Compound & Functional & Remark & Highest occupied level relative to the bulk valence band maximum [eV] & Lowest empty level relative to the bulk conduction band minimum [eV] \\
\hline
the Σ49 (853)[-111] symmetric tilt grain boundary in diamond-cubic Si & r2SCAN & from thin grains and few k-points, so it can be tenths of an eV off; a lower structure may exist; may depend on the cell's size & -0.10 & 0.11 \\